We ran HSE06 on SrP2N4 (#4) and found that its calculated band gap is 5.49 eV.
When Zr3Si5 on Si, Sc first, 1/3 Ga in plane 2, doped to 3 × 10²⁰ cm⁻³ is calculated with r2SCAN, the electron barrier is 0.457 eV, the Fermi level's depth in the slab's own bands is 0.00 eV and the log10 of the p-type contact resistivity is -8.83 Ω cm².
When RbGeBr3 (R3c) is calculated with r2SCAN+rVV10, the magnetic moment is 0.00 μB per atom.
We ran r²SCAN on intermetallic LiSrPd (#71) and found that its magnetic moment is 0.00 μB per atom.